the reaction CH2CCH* → CHCCH* + H* on Ru(10-11) / optB88-vdW//rev-vdW-DF2 (remark: not checked against measurements) / ΔE of reaction with adsorbates at infinite separation -0.32 eV